tetragonal Pd7InBi2P2 in I4/mmm, #139 by r2SCAN meta-GGA -> formation enthalpy -0.42 eV per atom
trigonal TlFe2Br6Cl2 in P-3, #147 by r2SCAN+U+rVV10 -> formation enthalpy -0.67 eV per atom
monoclinic Ba3PdP in P21/c, #14 by r2SCAN+rVV10 -> formation enthalpy -0.84 eV per atom
CuAgZn6 in P-6m2 by r2SCAN meta-GGA -> formation enthalpy -0.05 eV per atom
tetragonal Ta4FeAs in P4/mcc, #124 by r2SCAN meta-GGA -> formation enthalpy -0.22 eV per atom
rhombohedral Cs2CeCo2O6 in R-3m, #166 by r2SCAN+U -> formation enthalpy -1.96 eV per atom
monoclinic K2InCrBr6 in P21/c, #14 by r2SCAN+U+rVV10 -> formation enthalpy -1.33 eV per atom
triclinic C16H13BrO2S in P-1, #2 by r2SCAN+rVV10 -> formation enthalpy -0.08 eV per atom